Crystal; System; Method; Remark; Segregation energy from substitutional solution in the CoSi2 bulk (negative when the solute is bound) [eV]
copper substituted for silicon at the Σ11 (113)[1-10] symmetrical tilt grain boundary in fluorite-structured CoSi2; on the most open Si site of the GB, 1 solute/0.94 nm²; r2SCAN meta-GGA; not checked against measurements; -0.95